Computed values

WSe3 (space group P-421m), -0.8% biaxial strain in the (001) plane by GFN1-xTB (tight binding) (remark: doubtful: it relaxed to a cell whose proportions differ from the given one's by over 8%) => strain energy per atom 0.177 meV/atom, direction-averaged in-plane stress σ_ip (positive for tension) -0.101 GPa
InScAl2O6 (space group P21/c), +1% biaxial strain in the (001) plane by DFT-r2SCAN => strain energy per atom 1.947 meV/atom, direction-averaged in-plane stress σ_ip (positive for tension) 2.805 GPa
S1 Se1 Sn1 (space group R3m, no. 160), uniaxial [1-100] strain of +1.6%, laterally clamped by DFT-PBEsol => strain energy per atom 1.379 meV/atom, σ_uniaxial (tensile > 0) 1.151 GPa
Zr2NbN3 (space group P-3m1), -1% biaxial strain in the (0001) plane by PET-MAD-S 1.6 (machine-learned potential) => strain energy per atom 2.204 meV/atom, direction-averaged in-plane stress σ_ip (positive for tension) -2.911 GPa
In1 N3 Sc2 (space group I4/mmm, no. 139), uniaxial [110] strain of +1.5%, laterally clamped by MACE-MPA-0+D3(BJ) (machine-learned potential) => strain energy per atom 2.679 meV/atom, σ_uniaxial (tensile > 0) 4.730 GPa
2H-WSe2 (space group P63/mmc), +2% uniaxial strain along [1-100] by SevenNet-l3i5+D3(BJ) (machine-learned potential) => strain energy per atom 3.002 meV/atom, σ_uniaxial (tensile > 0) 2.411 GPa
FeRu (space group P4/nmm), +3% biaxial strain in the (001) plane, other dimensions held by MACE-MPA-0 (machine-learned potential) => strain energy per atom 30.66 meV/atom, direction-averaged in-plane stress σ_ip (positive for tension) 12.02 GPa
ferroelectric NaNO2, uniaxial [001] strain of +1.6%, laterally clamped by MACE-MPA-0+D3(BJ) (machine-learned potential) => strain energy per atom 0.737 meV/atom, σ_uniaxial (tensile > 0) 1.061 GPa
Ge1 Si1 (space group Pmm2, no. 25), (001) biaxial strain, ε = +3% by Tersoff (force field) => strain energy per atom 17.06 meV/atom, direction-averaged in-plane stress σ_ip (positive for tension) 4.142 GPa
Ge5 N8 Si1 (space group R-3m, no. 166), (0001) biaxial strain, ε = +2% by PBE+D3(BJ) (remark: doubtful: it includes the strain energy of another functional's geometry) => strain energy per atom 7.452 meV/atom
Al3 In1 N7 Sc3 (space group I4mm, no. 107), [110], [001] shear strain component = +4.5% by PET-OMat-S+D3(BJ) (machine-learned potential) => strain energy per atom 10.55 meV/atom, shear component of the stress tensor 7.420 GPa
BaSrTi2O6 (space group P4mm), +2.4% uniaxial strain along [100], other dimensions held by r2SCAN+D3(BJ) => strain energy per atom 6.750 meV/atom, σ_uniaxial (tensile > 0) 7.032 GPa
Cd1 S1 Se4 (space group Pmn21, no. 31), uniaxial [100] strain of -1.6% by MACE-MPA-0+D3(BJ) (machine-learned potential) => strain energy per atom 0.865 meV/atom, σ_uniaxial (tensile > 0) -0.549 GPa
B6 Ca1 (space group Pm-3m, no. 221), uniaxial [001] strain of -1.5% by MACE-MPA-0+D3(BJ) (machine-learned potential) => strain energy per atom 2.440 meV/atom, σ_uniaxial (tensile > 0) -5.322 GPa
Co4 Nb1 Ta1 (space group P-6m2, no. 187), ε_biax = +1.6% in the (0001) plane, all other strains zero by PET-OMat-S (machine-learned potential) => strain energy per atom 9.658 meV/atom, direction-averaged in-plane stress σ_ip (positive for tension) 7.373 GPa
Hf1 N3 Nb1 Zr1 (space group I4mm, no. 107), (001) biaxial strain, ε = +1.6% by PET-MAD-S 1.6 (machine-learned potential) => strain energy per atom 10.19 meV/atom, direction-averaged in-plane stress σ_ip (positive for tension) 8.409 GPa
TiAl3-type VPd3, (001) biaxial strain, ε = +2.4% by PET-OMat-S (machine-learned potential) => strain energy per atom 10.17 meV/atom, direction-averaged in-plane stress σ_ip (positive for tension) 4.326 GPa
cubic KBH4 (space group F-43m, no. 216), uniaxial [110] strain of -2% by SevenNet-l3i5 (machine-learned potential) => strain energy per atom 0.288 meV/atom, σ_uniaxial (tensile > 0) -0.369 GPa
Ag1 Au1 Pt2 (space group P2/m, no. 10), [010], [001] shear strain component = +1.8% by EAM (force field) => strain energy per atom 0.829 meV/atom, shear component of the stress tensor 0.947 GPa
Pt1 Se4 Zr1 (space group P2/m, no. 10), [001], [010] shear strain component = +3.38% by SevenNet-0+D3(BJ) (machine-learned potential) => strain energy per atom 1.112 meV/atom, shear component of the stress tensor 0.474 GPa
Ba2 O6 Sn1 Ti1 (space group P4mm, no. 99), (001) biaxial strain, ε = -2% by PET-OMAD-S (machine-learned potential) => strain energy per atom 10.76 meV/atom, direction-averaged in-plane stress σ_ip (positive for tension) -6.622 GPa
Co3 Ni1 Si8 (space group Cmmm, no. 65), (001) biaxial strain, ε = -3% by MACE-MPA-0 (machine-learned potential) => strain energy per atom 27.41 meV/atom, direction-averaged in-plane stress σ_ip (positive for tension) -11.71 GPa
Mg1 O4 Zn3 (space group P-43m, no. 215), uniaxial [001] strain of -3% by DFT-PBE => strain energy per atom 1.925 meV/atom, σ_uniaxial (tensile > 0) -1.531 GPa
O5 Ta2 (space group Pmmn, no. 59), uniaxial [010] strain of -0.75% by PET-OMAD-S (machine-learned potential) (remark: doubtful) => strain energy per atom 0.609 meV/atom, σ_uniaxial (tensile > 0) -1.888 GPa
Ga4 In1 N6 Y1 (space group Cm, no. 8), (010) biaxial strain, ε = +3.6% by DFT-PBE => strain energy per atom 26.43 meV/atom, direction-averaged in-plane stress σ_ip (positive for tension) 8.797 GPa
SnGe3Si8 (space group P3m1), +2% uniaxial strain along [0001] by GFN1-xTB (tight binding) => strain energy per atom 3.305 meV/atom, σ_uniaxial (tensile > 0) 2.277 GPa
Li4 Mg2 Si1 Sn1 (space group Cmm2, no. 35), uniaxial [001] strain of +2% by DFT-PBEsol => strain energy per atom 0.833 meV/atom, σ_uniaxial (tensile > 0) 0.830 GPa
ZnHgTe2 (space group P-4m2), +0.5% biaxial strain in the (001) plane by Stillinger-Weber (force field) => strain energy per atom 0.314 meV/atom, direction-averaged in-plane stress σ_ip (positive for tension) 0.321 GPa
C4 Si3 Sn1 (space group P-43m, no. 215), uniaxial [111] strain of +1% by GFN1-xTB (tight binding) => strain energy per atom 1.282 meV/atom, σ_uniaxial (tensile > 0) 3.512 GPa
Ba2 O9 Sr1 Ti3 (space group Cmmm, no. 65), (001) biaxial strain, ε = -3% by SevenNet-l3i5 (machine-learned potential) => strain energy per atom 24.22 meV/atom, direction-averaged in-plane stress σ_ip (positive for tension) -10.65 GPa
Ca2 O8 P2 Sr1 (space group R-3m, no. 166), uniaxial [0001] strain of +1.2% by PET-OMAD-S (machine-learned potential) => strain energy per atom 0.958 meV/atom, σ_uniaxial (tensile > 0) 2.130 GPa
N1 Re3 (space group P-6m2, no. 187), (11-20) biaxial strain, ε = +2% by DFT-PBEsol => strain energy per atom 24.48 meV/atom, direction-averaged in-plane stress σ_ip (positive for tension) 15.91 GPa